Calculated properties

Cd3Zn2S2Te3 (space group Imm2); DFT-PBEsol; bulk modulus 52 GPa
β-RbCrCl3 (space group C2/m); DFT-r2SCAN (remark: not the ground state); volume per atom 27.1 A^3/atom
Ba3W2O9 (space group R-3c), Rb_Ba, 1 out of 6; DFT-PBEsol; ΔE_sub 4.67 eV
Cs2AuH5 (space group I4mm), (100) surface, 12.4 Å film; WC (remark: doubtful: it includes the strain energy of another functional's geometry); surface energy σ 0.14 J m-2
Cd3SnSe4 (space group I-42m), (100) surface, 12.5 Å film; r2SCAN+D3(BJ); theoretical E_g (direct) 0.726 eV
In4Al2P3As3 (space group P3m1), Pb_Al (site 1 of 2), 1 out of 8; DFT-HSE06 (remark: doubtful); net spin magnetic moment per cell 0.000 μ_B; largest local spin magnetic moment μ_spin 0.000 μ_B
UReB3 (space group P6_3/mmc), Zr_U, 1 out of 6; DFT-PBEsol; near-Fermi-level density of states (DOS, window half-width ≈ 0.4 eV) 0.558 states/eV per atom
AgHg2BSe4(100) slab (space group I-4), 8.6 Å thick layer; DFT-HSE06; IP 5.39 eV